DFT results

Calculations on CsNaZrSe$_3$ (Cmcm) with r2SCAN+rVV10 shifted to the HSE06 gap yield a refractive index at long wavelengths of 2.26, an electronic permittivity of 5.11, a refractive index at 589 nm of 2.49, a birefringence at long wavelengths of 0.163, a birefringence at 589 nm of 0.325 and an onset of direct absorption at 1 per μm of 2.42 eV. Calculations on Ba$_4$CoTa$_{10}$O$_{30}$ (Imm2) with r2SCAN+U shifted to the HSE06 gap yield a refractive index at long wavelengths of 2.12, an electronic permittivity of 4.49, a refractive index at 589 nm of 2.18, a birefringence at long wavelengths of 0.045, a birefringence at 589 nm of 0.053 and a Abbe number of 27. With r2SCAN+rVV10 shifted to the HSE06 gap, we obtain for UHBr$_2$ (P6$_3$/mmc) a refractive index at long wavelengths of 2.17, an electronic permittivity of 4.73, a refractive index at 589 nm of 2.38, a birefringence at long wavelengths of 0.188, a birefringence at 589 nm of 0.391 and an onset of direct absorption at 1 per μm of 2.24 eV. With r2SCAN+rVV10 shifted to the HSE06 gap, we obtain for C$_8$H$_6$Br$_2$CdN$_4$ (Cmcm) a refractive index at long wavelengths of 1.88, an electronic permittivity of 3.53, a refractive index at 589 nm of 1.95, a birefringence at long wavelengths of 0.342, a birefringence at 589 nm of 0.403 and a Abbe number of 15.